Simulation summary

GGA-PBE predicts that hexagonal Zn₂In₂O₅ (P6₃/mmc, No. 194) has a directionally averaged hole effective mass (harmonic mean) of 2.480 m₀, a G_Hill of 43.29 GPa, a Young's modulus E in the Hill approximation of 117.1 GPa, an elastic stiffness coefficient c11 of 205.2 GPa and an elastic stiffness coefficient c12 of 135.5 GPa.
GGA-PBEsol predicts that cubic cesium bromide (CsBr) (Fm3̄m, No. 225) (fixed CsI cell) has a theoretical smallest direct gap of 3.964 eV. Measurements on unstrained CsBr (Pm-3m) find a band gap of 7.3 eV.
GGA-PBE predicts that rhombohedral YGaO₃ (R32, No. 155) (remark: doubtful) has a directionally averaged hole effective mass (harmonic mean) of 2.057 m₀.
EAM (force field) predicts that monoclinic NiCu₃ (C2/m, No. 12) ((001)-plane biaxial strain: +2.25%) has an energy relative to the unstrained structure of 6.192 meV atom⁻¹ and a mean in-plane stress (negative in compression) of 3.565 GPa.